Simulation summary

## Y2CuSnSb4 (space group I-42m)
r2SCAN meta-GGA results
ΔE_f: -0.46 eV per atom

## RbScHfO₄ (space group P2₁/m)
HSE06 hybrid DFT results
ΔE_f: -3.21 eV per atom

## K₂ScIO₆ (space group Fm3̄m)
DFT (PBE) results
ΔE_f: -1.60 eV per atom

## LiCo₃Rh₄ (space group P6̄m2)
r2SCAN meta-GGA results
ΔE_f: 0.02 eV per atom